Computed values

Al3 Ir1 (space group R$\bar{3}$m, #166) by DFT-LDA (remark: doubtful) -> mean carrier speed at the Fermi energy 6.335 10⁵ m/s
Mo1 Se8 W1 Zr2 (space group Pmm2, #25) by GFN1-xTB (tight binding) (remark: doubtful: it relaxed to a cell whose proportions differ from the given one's by over 8%) -> calculated band gap 0.00 eV